β-Si3N4(0001) surface with 6.0 NH2/nm² and 6.0 NH/nm², reaction N-Ta(NMe2)4* + N2H4 → N-Ta(NMe2)3(NHNH2)* + HNMe2 (co-reactant's ligand exchange; following N-H* + Ta(NMe2)5 → N-Ta(NMe2)4* + HNMe2; the grafted Ta is bonded to one NH of the surface), simulation cell of area 1.50 nm²
functional: transition-state theory on HSE06-D3(BJ)//r2SCAN+rVV10 with a ωB97M-V cluster correction
remark: r2SCAN+rVV10 missed its lab check on barriers; a higher saddle may lie on the way
log10 of the rate constant of crossing the barrier in s⁻¹ (from the adsorbed state, 100 °C): -4.7
log10 of the rate constant of crossing the barrier in s⁻¹ (from the adsorbed state, 200 °C): -1.1
log10 of the rate constant of crossing the barrier in s⁻¹ (from the adsorbed state, 300 °C): 1.3
log10 of the rate constant of crossing the barrier in s⁻¹ (from the adsorbed state, 400 °C): 3.0

otherwise H-covered Ge(110), reaction I* + H* → HI(g) (recombinative desorption) at two bonded surface atoms (Ge-I and Ge-H), 1.36 nm² cell
functional: transition-state theory on HSE06-D3(BJ)//r2SCAN+rVV10 with a CCSD(T) cluster correction
remark: r2SCAN+rVV10 missed its lab check on barriers; the products lie above the transition state
log10 of the rate constant of crossing the barrier in s⁻¹ (300 °C): -4.7
log10 of the rate constant of crossing the barrier in s⁻¹ (400 °C): -2.0
log10 of the rate constant of crossing the barrier in s⁻¹ (500 °C): 0.0

α-cristobalite SiO2(101) with a single-silanol density of 4.9 nm⁻², reaction O-Ti(C5H5)(NMe2)2* + H2O → O-Ti(C5H5)(NMe2)(OH)* + HNMe2 (co-reactant's ligand exchange; following O-H* + TiCp(NMe2)3 → O-Ti(C5H5)(NMe2)2* + HNMe2; the grafted Ti is bonded to one O of the surface), simulation cell of area 1.63 nm²
functional: transition-state theory on HSE06-D3(BJ)//r2SCAN+rVV10
remark: r2SCAN+rVV10 missed its lab check on barriers; a higher saddle may lie on the way; a lower path may exist
log10 of the rate constant of crossing the barrier in s⁻¹ (from the adsorbed state, 300 °C): 4.8
log10 of the rate constant of crossing the barrier in s⁻¹ (from the adsorbed state, 400 °C): 6.0

hydroxylated α-Al2O3(0001), with 15.3 bridging OH per nm², reaction O-H* + Ti(OMe)4 → O-Ti(OMe)3* + MeOH (first ligand exchange), 1.37 nm² cell
functional: transition-state theory on HSE06-D3(BJ)//r2SCAN+rVV10
remark: r2SCAN+rVV10 missed its lab check on barriers; a higher saddle may lie on the way
log10 of the rate constant of crossing the barrier in s⁻¹ (from the adsorbed state, 100 °C): 4.2
log10 of the rate constant of crossing the barrier in s⁻¹ (from the adsorbed state, 200 °C): 5.8
log10 of the rate constant of crossing the barrier in s⁻¹ (from the adsorbed state, 300 °C): 6.9
log10 of the rate constant of crossing the barrier in s⁻¹ (from the adsorbed state, 400 °C): 7.7